{"compound": "Pd2Si", "space_group": "P-62m, #189", "system": "Re incorporated on the Pd sublattice, most favorable crystallographically distinct site", "method": "r²SCAN", "net Bader charge of rhenium [e]": -0.14, "Re magnetic moment [μB]": 0, "defect relaxation volume [Å³]": 2.3, "shortest rhenium-silicon distance [angstrom]": 2.48, "shortest rhenium-palladium distance [angstrom]": 2.87}
{"compound": "Os", "space_group": "P6_3/mmc, #194", "system": "Re substituting for Os at the I2 intrinsic stacking fault on (0001)", "method": "r²SCAN", "net atomic charge of Re from Bader analysis, site nearest the fault plane [e]": 0.47, "nearest-neighbor distance of Re on the site nearest the fault plane [angstrom]": 2.675, "Q_Bader(Re), far from the fault [e]": 0.50, "nearest-neighbor distance of Re far from the fault [angstrom]": 2.673, "relaxation volume far from the fault [Å³]": 0.6}